First-principles data

* amorphous Zr0.7Al0.3O1.85 on GaN: dielectric-dependent PBE0 (remark: a learned potential made the glass) calculated insulator gap 6.03 eV
* Ta0.6Al0.4O2.1/GaN: dielectric-dependent PBE0 (remark: a learned potential made the glass) calculated insulator gap 6.37 eV
* Al0.7In0.3O1.5/GaN: dielectric-dependent PBE0 (remark: a learned potential made the glass) calculated insulator gap 5.08 eV
* Hf0.7Ca0.3O1.7/GaN: dielectric-dependent PBE0 (remark: a learned potential made the glass) calculated insulator gap 6.32 eV
* Al0.8Zn0.2O1.4/GaN: dielectric-dependent PBE0 (remark: a learned potential made the glass) calculated insulator gap 6.45 eV
* Mg0.9Sc0.1O1.05/GaN: dielectric-dependent PBE0 (remark: a learned potential made the glass) calculated insulator gap 5.62 eV
* Si0.7Ta0.3O1.84N0.2/GaN: dielectric-dependent PBE0 (remark: a learned potential made the glass) calculated insulator gap 6.57 eV
* Hf0.6Si0.4O2/4H-SiC: dielectric-dependent PBE0 (remark: a learned potential made the glass) calculated insulator gap 7.37 eV
* B2Si2O7/4H-SiC: dielectric-dependent PBE0 (remark: a learned potential made the glass) calculated insulator gap 10.4 eV
* amorphous La0.5Sr0.5O0.76N0.33 on 4H-SiC: dielectric-dependent PBE0 (remark: a learned potential made the glass) calculated insulator gap 2.31 eV
* Hf0.6Ta0.4O1.6N0.4/4H-SiC: dielectric-dependent PBE0 (remark: a learned potential made the glass) calculated insulator gap 4.42 eV
* amorphous Al0.7Dy0.3O1.5 on GaN: dielectric-dependent PBE0 (remark: a learned potential made the glass; 4f levels left out) calculated insulator gap 6.57 eV
* Al0.8Sr0.2O1.4/4H-SiC: dielectric-dependent PBE0 (remark: a learned potential made the glass) calculated insulator gap 6.89 eV
* Al0.8Dy0.2O1.5/GaN: dielectric-dependent PBE0 (remark: a learned potential made the glass; 4f levels left out) calculated insulator gap 6.82 eV
* Ba2Ta2O7/GaN: dielectric-dependent PBE0 (remark: a learned potential made the glass) calculated insulator gap 6.22 eV
* Hf0.5Ti0.5O1.71N0.19/4H-SiC: dielectric-dependent PBE0 (remark: a learned potential made the glass) calculated insulator gap 4.31 eV
* AlO1.09N0.27/GaN: dielectric-dependent PBE0 (remark: a learned potential made the glass) calculated insulator gap 5.92 eV
* Sc0.6Si0.4O1.46N0.16/GaN: dielectric-dependent PBE0 (remark: a learned potential made the glass) calculated insulator gap 6.25 eV
* Al0.6Si0.4O0.38N0.88/GaN: dielectric-dependent PBE0 (remark: a learned potential made the glass) calculated insulator gap 4.97 eV
* Mg0.7Al0.3O1.15/GaN: dielectric-dependent PBE0 (remark: a learned potential made the glass) calculated insulator gap 6.15 eV
* Ga2Zr2O7/4H-SiC: dielectric-dependent PBE0 (remark: a learned potential made the glass) calculated insulator gap 5.65 eV
* amorphous Ti0.8Nb0.2O2.1 on GaN: dielectric-dependent PBE0 (remark: a learned potential made the glass) calculated insulator gap 4.67 eV
* AlPO4/4H-SiC: dielectric-dependent PBE0 (remark: a learned potential made the glass) calculated insulator gap 9.06 eV
* Pr0.6Al0.4O1.5/GaN: dielectric-dependent PBE0 (remark: a learned potential made the glass; 4f levels left out) calculated insulator gap 5.75 eV